formula; symmetry; system; theory; theoretical bandgap energy [eV]
SrAu4P2; R-3m; -; HSE06; 0.00
orthorhombic Al6PAs5; C222; -; HSE06; 2.06
trigonal RbPtO6Cl; P312; -0.5% uniaxial strain along [0001]; r²SCAN0+SOC; 4.38
monoclinic IrRhPt10; C2/m; -; HISS; 0.00